DFT results

[DFT-r2SCAN] hexagonal GaN (P63mc) in which Be substitutes for 1.39% of the Ga (dopant concentration 6.1×10²⁰ cm⁻³), periodic array of neutral dopants, at the undoped r2SCAN lattice, no spin-orbit coupling (remark: the same calculation in HSE06 missed its lab check): calculated change in E_g on adding as many holes to the undoped host in jellium = 0.015 eV, blue shift of the absorption edge of the undoped host at the same hole concentration in jellium = 0.186 eV, conductivity effective mass of the undoped host with an equal hole concentration in jellium = 1.48 m₀, unscreened plasma energy of the undoped host at the same hole concentration with a jellium background = 0.754 eV
[r2SCAN+rVV10] initially bare bixbyite In2O3(111), after replacing 5.1 O per nm² by 2 Cl each, 1.78 nm² cell (remark: a rebuilt layer, which a real surface needn't reach): valence band maximum of the slab's upper half relative to vacuum = -7.93 eV, local LUMO energy in the slab's upper half (vacuum level as zero) = -5.40 eV
[r2SCAN-D4/SMD//B3LYP-D4 with no outer waters] the aqueous equilibrium [MoOF4(H2O)] + HF ⇌ [MoOF4(HF)] + H2O (remark: not checked against measurements, and ωB97M-V/SMD's mean absolute error on binding constants is 8.1 log units): logarithmic equilibrium constant log K at 25 °C = -6.3
[LAK on r2SCAN geometries] InGaZnO4 (amorphous, low density, 5.53 g/cm³), Ga atom (bonded to 5 O at 1.84 to 2.05 Å), defect-free, quenched sample 7 (remark: such values missed their lab check; a learned potential made the glass): ⁷¹Ga quadrupole coupling constant (C_Q) = -12.1 MHz
[rev-vdW-DF2] Al in place of one Pt atom 1.0 Å below the Si-terminated PtSi(011) surface, axes b < a < c, Al relaxes off the site: perpendicular height of aluminum measured from the outermost atoms of the clean surface = -0.14 Å, shift of Al from its lattice site = 1.01 Å, shortest Al–Pt distance = 2.55 Å, shortest Al–Si distance = 2.55 Å, Al Bader charge = 1.49 e, max. host atom displacement = 0.38 Å
[r2SCAN+rVV10] amorphous HfO2 with 6.7 OH/nm², reaction [C4H10N]* + Hf(NMe2)4 → NMe2* + [C4H10N]Hf(NMe2)3 (Hf(NMe2)4 = tetrakis(dimethylamido)hafnium) at a full inhibitor layer of butylamine (bound by BuNH2 + OH* → C4H10N* + H2O; 4.2 per nm²), less one molecule per cell,, 1.19 nm² cell (remark: not checked against measurements; from a constrained structure, not a true saddle; one patch of a glass that a learned potential made; the constraint may raise the top; the products lie above the transition state): saddle-point energy relative to the isolated reactants = -0.09 eV
[r2SCAN+rVV10] Nd-doped antipolar orthorhombic Pbca ZrO2 with 6.25% Nd on the cation sites and 1.56% charge-compensating O vacancies on the O sites, stress-free, one quasi-random Zr30Nd2O63 cell: volume per cation site = 34.21 Å^3
[DFT-r2SCAN] wurtzite gallium(III) nitride, Zn in an interstitial position, in the lowest form on its migration path (remark: a rival form or path lies close; not checked against measurements): Ω_rel for q = +2 with E_F at the valence-band maximum = 13.1 Å^3, relaxation volume (charge state +2, electron reservoir at the CBM) = 24.6 Å^3
[r2SCAN+rVV10//rev-vdW-DF2] the reaction C2H4* → 2 CH2* on Si-terminated TaSi2(10-12) (remark: not checked against measurements; the surface itself rearranges): reaction energy relative to isolated adsorbed species, without coadsorbate interactions = -0.21 eV
[DFT-r2SCAN] beta-Si3N4 (space group P63/m), interstitial C, net spin 1 μB at charge +1 and 2 μB at charge 0, in a metastable form at charge +1 (remark: a lower electronic state was found; one vibration describes it poorly; from an extrapolated curve; such values missed their lab check): dimensionless Huang–Rhys coupling constant S for the defect relaxing in charge state +1 from its charge 0 geometry = 16
[DFT-r2SCAN] wurtzite-structure AlN containing 8.33 at.% strontium and 8.33 at.% germanium relative to total cations, stress-free, one quasi-random Al40Sr4Ge4N48 cell (remark: the same calculation in r2SCAN+rVV10 missed its lab check): kt2 (electromechanical coupling) = 4.7 %
[RPBE//rev-vdW-DF2] elementary step CHNH* + * → HCN* + H* on C54-TiSi2(111) with Si termination (remark: not checked against measurements): reaction energy relative to isolated adsorbed species, without coadsorbate interactions = 0.53 eV
[r2SCAN ΔSCF] (010)-oriented monoclinic HfO2 between two (001)-oriented TiN electrodes with O added at an areal density of 3.7 nm⁻², Ti atom (bonded to 6 N at 1.87 to 2.42 Å and 1 O at 2.10 Å; bonded to the added N; 0.3 Å outside the electrode's outer plane) at interstitial N (1.7 Å into the monoclinic HfO2(010) from the electrode's outer plane) in a stack (remark: atoms' shifts narrowly missed their lab check; one small model of the interface; includes a wider rearrangement of the stack): ΔE_B(Ti 2p) relative to the same atom in the defect-free system = 0.12 eV
[rev-vdW-DF2] reaction Ni(tmeda)* → Ni* + tmeda* on Al/Ni-terminated NiAl(110), tmeda: tetramethylethylenediamine (remark: this method puts whole depositions too far uphill): reaction energy relative to isolated adsorbed species, without coadsorbate interactions = 0.54 eV
[r2SCAN+rVV10 on rev-vdW-DF2 geometries] one molybdenum atom on an unsupported, defect-free monolayer of 1H-TaS2 (remark: this method missed its lab check; noisy, as this method makes the sheet falsely magnetic): adsorption energy at the most stable site, relative to the isolated atom (positive = bound) = 3.91 eV, transition-state energy relative to the isolated atom, for passage through the sheet = -1.40 eV
[PBEsol on r2SCAN+rVV10 geometries] a shorted capacitor of wurtzite GaN (0001) between N-ended HfN(111) electrodes, 8 cation planes thick, rock-salt HfN strained to fit the film, abrupt single-domain model (remark: not checked against measurements; an electrode reconstructed; sensitive to the k-mesh; a band edge is near the Fermi level in r2SCAN+rVV10, so carriers may spill into the film): out-of-plane E-field in the film (negative if depolarizing) = 1.7 MV/cm
[LAK ΔSCF on r2SCAN geometries] amorphous In-Ga-Zn oxide (In:Ga:Zn = 3:1:2), O atom (neighbours Ga at 1.90 Å (which has 4 O), Zn at 1.98 Å (4 O), In at 2.13 Å (5 O); 1.72 Å from the defect) at an O vacancy (charge +2; the missing O was bonded to 3 In and 1 Ga; nearest metals Ga at 2.2 Å, In at 2.3 Å, In at 2.4 Å, In at 2.5 Å and Zn at 3.2 Å) (remark: not checked against measurements; a learned potential made the glass; without the cell's charged background, about 0.2 eV higher per unit of positive charge): O 1s binding energy relative to the average for oxygen in the defect-free film = 1.04 eV
[transition-state theory on rev-vdW-DF2//r2SCAN+rVV10] Mo(110) (clean surface), reaction Ru(EtCp)2 → Ru(EtCp)* + EtCp* (Ru(EtCp)2 = bis(ethylcyclopentadienyl)ruthenium) at a full inhibitor layer of pyridine (bound by pyridine → C5H4N* + ½ H2; 4.6 per nm²), 1.54 nm² cell, gas at 10 Pa (remark: not checked against measurements; from a constrained structure, not a true saddle; with estimated vibrations): log10 of the rate constant from the adsorbed state in s⁻¹ at 250 °C = -51.1
[HSE06 on r2SCAN geometries] amorphous ternary oxide containing indium and zinc in a mole ratio of 5 to 1, In atom (bonded to 5 O; 2.03 Å from the defect) at an O vacancy (charge 0; the missing O was bonded to 4 In; nearest metals In at 2.0 Å, In at 2.1 Å, In at 2.3 Å, In at 2.4 Å and In at 3.5 Å) (remark: such values missed their lab check, which had only other elements; a learned potential made the glass; it may ionize in a larger cell): C_Q(¹¹⁵In) = 245 MHz
[rev-vdW-DF2] orthorhombic dicobalt silicide (remark: not checked against measurements; a lower electronic state may exist): free energy of formation at 200 °C from harmonic phonons = -0.430 eV/atom, free energy of formation at 300 °C from harmonic phonons = -0.429 eV/atom, free energy of formation at 400 °C from harmonic phonons = -0.427 eV/atom
[HISS] ordered Hf0.5Zr0.5O2 (space group Pc, No. 7), W on the Hf site, net spin 1 μB at charge -5 and 0 μB at charge -6 (remark: one charge is never the lowest (negative U); the same atoms are lower as another defect; a lower electronic state was found; an unsure charge correction; the host also self-traps holes; such values missed their lab check): PL band width W(0 K) for hole capture by the -6 state = 0.43 eV
[PBEsol on HSE06 geometries] HfO2 on the Ga-terminated GaAs(001) surface, mean line of the regular As atoms inside the GaAs in a stack (remark: one small model of the interface): standard deviation of the site-resolved initial-state As 3d XPS shifts = 0.03 eV
[optB86b-vdW on r2SCAN geometries] cobalt disilicide (CoSi2) (space group Fm-3m, No. 225), Pt on the Co site, rich limits set by the pure elements or spontaneous vacancies, ignoring other compounds (remark: not checked against measurements): heat of solution of bulk platinum at the Co-rich limit = 0.17 eV, heat of solution of bulk platinum at the Si-rich limit = -1.17 eV
[HISS] monoclinic zirconium oxide (space group P21/c, No. 14), Ru on the Zr site, net spin 1 μB at charge -3 and 0 μB at charge -4, in a metastable form at charge -3 (remark: one charge is never the lowest (negative U); a lower electronic state was found; such values missed their lab check): reorganisation energy λ for q = -3, starting at the q = -4 equilibrium geometry = 1.88 eV, reorganisation energy λ for q = -4, starting at the q = -3 equilibrium geometry = 1.83 eV
[scalar-relativistic r2SCAN] neutral gas-phase Sn atom, lowest spin-unrestricted state found: net number of unpaired spins = 2, highest occupied orbital energy = -4.41 eV
[B2GP-PLYP-D3(BJ)//ωB97X-D3(BJ)] gaseous FeI2(CO)3, name: tricarbonyldiiodoiron (remark: a ground state's spin is unsure): relative electronic energy of the singlet (triplet = 0) = -0.18 eV, ΔE_elec (quintet − triplet) = 0.30 eV
[r2SCAN+rVV10] vacant O site near the boundary between non-crystalline Al2O3 and non-crystalline InGa3Zn2O8, 0.7 Å into the amorphous Al2O3 from interface 1, total charge 0, reaction: the O vacancy + H2 → 2 H on its cations (remark: one path at one site in one model; not checked against measurements): TS energy referenced to the separated reactants, neutral site and gas-phase H2 = 1.17 eV, formation energy of the final state from the neutral site and gas-phase H2 = -0.93 eV
[HSE06 ΔSCF on r2SCAN geometries] silicon-I, H-Sb pair (H_i–Sb_Si), charge 0, atom: Si with 1 H at 1.56 Å, 3 Si at 2.33 Å and 1 Sb at 2.88 Å, 1.6 Å from the defect (remark: such values missed their lab check; one k-point can split like atoms by about 0.3 eV; the frozen core may make Si's shifts 10 to 20% too large; it gave Si-H's shift the wrong sign): Si 2p BE shift vs. pristine crystal = -0.13 eV
[B2GP-PLYP-D3(BJ)//ωB97X-D3(BJ)] gas-phase dissociation PMe3 → PMe2 + CH3 (remark: not checked against measurements): energy required to break the bond at T = 0 K = 3.01 eV
[DFT-HSE06] substitutional defect Zr_Mo in an unsupported 2H-MoTe2 sheet one monolayer thick (remark: not checked against measurements): E_f(q = 0), μ_Zr = μ(hcp Zr), μ_Mo = μ(bcc Mo) = -1.03 eV
[DFT-r2SCAN] amorphous ternary oxide containing indium and zinc in a mole ratio of 1 to 1, In atom (with a share of the trapped electrons; neighbours O at 2.13, 2.15 and 2.25 Å; nearest metal Zn at 2.82 Å; 5.15 Å from the defect) at an O vacancy holding one H (charge -1; as H on metal; the missing O was bonded to 2 In and 1 Zn; nearest metals In at 1.9 Å, Zn at 2.1 Å, In at 2.2 Å, In at 3.2 Å and Zn at 3.6 Å) (remark: such values missed their lab check, which had only other elements; a learned potential made the glass; the structure isn't a minimum in HSE06; it may ionize in a larger cell; metals trap two of the electrons, and in HSE06 such forms are almost never as stable as charge +1): C_Q(¹¹⁵In) = 344 MHz, asymmetry parameter η of the electric field gradient tensor = 0.81
[PW6B95-D3(BJ)//ωB97X-D3(BJ)] reactant complex of the gas-phase abstraction Rh(cod)Cp + H → Rh(cyclo[CH2CH2CHCHCH2CHCHCH])Cp + H2, doublet; cod: 1,5-cyclooctadiene (remark: not checked against measurements): enthalpy at 298 K with respect to the infinitely separated reactants = -0.9 kJ mol⁻¹